DFT results

interstitial O near the a-Al₂O₃/a-InGaZn₄O₇ interface (within amorphous InGaZn₄O₇ at 0.6 Å from interface 2, bonding changes from 1 In + 1 O + 1 Zn at charge 0 to 1 Al + 2 In + 1 Zn at charge -2) was studied in HSE06 (remark: one site in one model; not converged with the cell's size; this method missed its lab check), where its Hubbard U of the defect level, U_eff, with q = -1 as the middle charge state equals -0.42 eV.